AlN (aluminum nitride) in No. 186, recoil event initiated on the aluminum sublattice, wurtzite structure, bonded to 4 N, 192-atom cell at 0 K, kicked about 3° off [0001], 3° from pointing at a bonded neighbour, on a line that passes 0.1 Å from the N atom 1.9 Å ahead by r2SCAN molecular dynamics (remark: not checked against measurements) => threshold displacement energy (for any lasting damage) 102 eV, threshold displacement energy (for a Frenkel pair, not necessarily of the struck atom) 102 eV
MoS₂ (molybdenum disulphide), recoil event initiated on the sulfur sublattice, 2H polytype, bonded to 3 Mo, 150-atom cell at 0 K, at r2SCAN+rVV10's lattice, kicked about 3° off the line of one of its bonds, towards that neighbour, 3° from pointing at a bonded neighbour, 47° from the c axis, on a line that passes 0.1 Å from the Mo atom 2.4 Å ahead by r2SCAN molecular dynamics (remark: not checked against measurements) => threshold displacement energy (for any lasting damage) 23.7 eV, threshold displacement energy (for a Frenkel pair, not necessarily of the struck atom) 23.7 eV